[ωB97M-V/SMD//B3LYP-D4 with no outer waters] triply charged cation [Bi(NH2OH)2(H2O)6]³⁺ in water, distorted dodecahedral, singlet, ligand bound by 2 O on N, protonated at amine N ×2; ligand, in any protonation state: hydroxylamine: lowest Wiberg bond order from Bi to the ligand's O on N = 0.41, highest Wiberg bond order from Bi to the ligand's O on N = 0.47, Bi–O_w Wiberg bond index (min) = 0.13, highest Wiberg bond index (WBI) between Bi and a coordinated water molecule = 0.24